compound & space group & case & method & atomic volume [Å3/atom] \\
\hline
CrNaO3 & C2/c & - & DFT (PBE) & 14.0 \\
Ba2GeH4 & Fmm2 & - & HSE06 hybrid DFT & 19.2 \\
CuNiHf2 & Pm & spin-paired calculation & DFT (PBE) & 16.8 \\
IrTeCl & P63/mmc & - & r2SCAN+rVV10 & 25.1 \\
Sn2BrF3 & Cmcm & - & r2SCAN+rVV10 & 20.6 \\
CrSO4 & C2/c & - & r2SCAN+U & 12.5 \\
Ba2SnSb4 & P-4m2 & - & DFT (PBE) & 36.3 \\
AuCuNa2Br6 & P1 & - & r2SCAN+rVV10 & 27.3 \\
CH5PO & P21/m & - & r2SCAN+D4 & 9.4 \\
BeSr2N2 & C2/m & - & r2SCAN meta-GGA & 17.8 \\
Cs6Cr5S8 & Cm & - & r2SCAN meta-GGA & 32.0 \\
SnPt2Tm & P63/mmc & - & DFT (PBE) & 20.1 \\